DFT results

compound & symmetry & system & method & ionization potential [eV] \\
\hline
In2AlPAs2(010) & Imm2 & 12.5 Å film & SCAN & 5.15 \\
ordered CdSe0.5Te0.5(100) & Pmn2_1 & 4.4 Å film & PBE0@PBE & 6.63 \\